DFT results

With RPBE//rev-vdW-DF2, we obtain for the (111) face of monoclinic CuAl intermetallic (space group C2/m) (outer planes as cut: AlCu/Cu/Al2/Cu2 at depths of 0.0/0.3/1.1/1.4 Å, axes: 12.1 × 4.1 × 6.9 Å) (remark: not checked against measurements) a surface energy of 1.25 J/m2. With r2SCAN-D4//ωB97X-D3(BJ), we obtain for electron-impact ion-pair formation from gas-phase CF2Cl2 giving CF2Cl⁺ and Cl⁻ (remark: not checked against measurements) a thermochemical threshold Eth(0 K) of 8.31 eV. Calculations on an In atom (with a share of the trapped electrons; neighbours O at 2.13, 2.23, 2.25 and 2.27 Å; nearest metal Zn at 2.78 Å; 1.54 Å from the defect) at an O vacancy holding one H (charge -1; as H on metal; the missing O was bonded to 2 In and 2 Ga; nearest metals In at 1.5 Å, Zn at 1.7 Å, In at 2.3 Å, Ga at 2.8 Å and Ga at 3.7 Å) in amorphous In-Ga-Zn oxide (In:Ga:Zn = 4:2:3) with DFT (r2SCAN) (remark: not checked against measurements; a learned potential made the glass; metals trap two of the electrons, and in HSE06 such forms are almost never as stable as charge +1; without the cell's charged background, about 0.2 eV higher per unit of positive charge; with the core hole its sign may differ) yield an initial-state In 1s binding energy relative to the average for indium in the defect-free film of 0.60 eV and an initial-state In 1s core-level binding energy shift relative to the same atom in the defect-free structure of 0.59 eV. Calculations on NbBr* + H* → Nb* + HBr* on the silicon-terminated (10-12) surface of NbSi2 with harmonic transition-state theory on rev-vdW-DF2 (remark: this method missed its lab check on barriers; only an estimate, as no saddle converged) yield a log10 of the forward rate constant in site⁻¹ s⁻¹ at 200 °C and unit coverages of -12.8, a log10 of the forward rate constant in site⁻¹ s⁻¹ at 300 °C and unit coverages of -8.1 and a log10 of the forward rate constant in site⁻¹ s⁻¹ at 400 °C and unit coverages of -4.8. With transition-state theory on ωB97M(2)//PBE0-D3(BJ), we obtain for the gas-phase reaction Pb(NEtMe)2 → Pb(NHMe)(NEtMe) + C2H4 (remark: not checked against measurements) a log10 k_uni (s⁻¹) in the high-pressure limit at 200 °C of -14.6, a log10 k_uni (s⁻¹) in the high-pressure limit at 300 °C of -9.6 and a log10 k_uni (s⁻¹) in the high-pressure limit at 400 °C of -6.2. With r2SCAN+rVV10, we obtain for the reaction As (adatom) + P (top layer) → As (top layer) + P (adatom) (incorporation of an adatom) on clean (110) surface of InP (lateral cell size 1.47 nm²) (remark: not checked against measurements) an incorporation energy (negative if favourable) of -0.01 eV. Calculations on a C atom (in C2H5; bonded to 3 H and C; one of 2 alike) of the adsorbed product of the step ZnEt* → Zn* + Et* (earlier: ZnEt2 dissociates at its bond to Et) on clean (111) surface of iridium (at a coverage of 0.98/nm²) with PBEsol ΔSCF on r2SCAN+rVV10 geometries (remark: its lab check passed, but had no case like this; the product may have lower forms) yield an EB(C 1s) (EF = 0, calibrated to one experimental line) of 283.64 eV. Calculations on gallium-doped Hf0.5Zr0.5O2, antipolar orthorhombic phase (Pbca), 6.25% of cation sites doped, 1.56% of oxygen sites vacant as compensation (epitaxial constraint: polar phase (001), biaxial strain +2%, orientation of lowest energy for this phase, 1 SQS, Hf15Zr15Ga2O63) with HSE06 on r2SCAN+rVV10 geometries (remark: not checked against measurements) yield a ΔE vs. polar Pca21 film of 7.2 meV per formula unit. Calculations on V_O in a-Ga-Zn-O (Ga:Zn = 5:1) (174-atom model no. 6) with HSE06 + transition-state theory with r2SCAN prefactors (remark: a learned potential made the glass; not checked against measurements) yield a log₁₀ Dq (cm² s⁻¹), q = +2, at 100 °C of -26.2, a log₁₀ Dq (cm² s⁻¹), q = +2, at 200 °C of -20.6, a log₁₀ Dq (cm² s⁻¹), q = +2, at 300 °C of -17.0 and a log₁₀ Dq (cm² s⁻¹), q = +2, at 400 °C of -14.5. Calculations on the aqueous cleavage of the Si-As bond of Si(OH)3-AsH2 (a cluster model of arsenic-doped silicon) by F⁻ (1 M etchant, 3 more waters treated explicitly, associative channel) with PBE0-D3(BJ)/SMD//B3LYP-D4 (remark: this method missed its lab check) yield a Gibbs free energy barrier at 25 °C (largest rise from the reactants or any preceding minimum) of 45.9 kJ/mol and a log10(k_Eyring/s⁻¹) per bond at 25 °C with 1 mol/L etchant of 4.8. Calculations on an interstitial carbon atom paired with a substitutional tellurium dopant in diamond cubic Si (charge +2, atom: Te with 4 Si at 2.58 to 3.19 Å, part of the defect) with r2SCAN ΔSCF (remark: such values missed their lab check, which had only other elements; one k-point can split like atoms by about 0.3 eV) yield a Te 3d core-level shift with respect to Te_Si in the +2 charge state of -0.70 eV, an initial-state Te 3d binding-energy shift with respect to the Te_Si defect with charge +2 of -0.79 eV and a final-state component of the Te 3d CLS (vs. Te_Si with q = +2) of 0.09 eV. With r2SCAN-D4//ωB97X-D3(BJ), we obtain for gaseous CCl2BrI (name: bromodichloroiodomethane) (remark: not checked against measurements) a vertical first electron affinity of 1.06 eV, an adiabatic electron affinity (AEA) of 2.08 eV and a first VDE of the corresponding monoanion of 2.76 eV. With HSE06 ΔSCF on r2SCAN+rVV10 geometries, we obtain for a surface Si atom (bonded to F and 2 O, and to C of the adsorbate; 1.2 Å below the adsorbate-free surface's top heavy atom) beside reacted AlMe2Cl (split into CH3AlCl (on O) and CH3 (on Si)) on amorphous SiO2 with 4.1 F per nm² (coverage 0.69 per nm²) (remark: its lab check passed, but had no case like this; one small patch, and a learned potential made the glass; the surface is metastable, as it has a lower form; other products may be lower) a BE(Si 2p3/2) relative to E_vac of the surface prior to adsorption (single-line experimental calibration) of 109.09 eV and a ΔBE(Si 2p3/2) vs. the substrate peak of -0.48 eV. Calculations on the gas-phase dissociation BH2(iPr) → BH2 + iPr with B2GP-PLYP-D3(BJ)//ωB97X-D3(BJ) (remark: not checked against measurements) yield a bond dissociation energy D_0 of 4.06 eV. Calculations on an unsupported 6-cation-layer Hf0.5Zr0.5O2 (110) slab cleaved from the tetragonal P42/nmc phase (planes indexed in a 3.6 × 3.6 × 5.2 Å lattice, alternating hafnium and zirconium planes, oxygen adatoms bound as peroxide at 2 per 26 Å² on each face) with PBEsol on r2SCAN+rVV10 geometries (remark: not checked against measurements) yield a parent-crystal ΔE vs. bulk monoclinic (P21/c) of 106.6 meV per cation. Calculations on the reaction [C2H3O2]* + Hf(NMe2)4 → NMe2* + [C2H3O2]Hf(NMe2)3* (Hf(NMe2)4 = tetrakis(dimethylamido)hafnium) at a full inhibitor layer of acetic acid (bound by AcOH + OH* → C2H3O2* + H2O; 4.1 per nm²) on amorphous TiO2 surface with an OH density of 4.1 nm⁻² (1.46 nm² supercell, gas pressure 10 Pa) with transition-state theory on rev-vdW-DF2//r2SCAN+rVV10 (remark: not checked against measurements; a higher saddle may lie on the way; an unconfirmed saddle; one patch of a glass that a learned potential made; with estimated vibrations) yield an Arrhenius activation energy of the reaction from the adsorbed state at 250 °C of 0.77 eV, a log k (base 10, k in s⁻¹) for the surface reaction from the adsorbed state at 250 °C of 5.7 and a log10 of the one-way (forward) rate per site in s⁻¹ at 250 °C, with no reverse reaction of -5.6.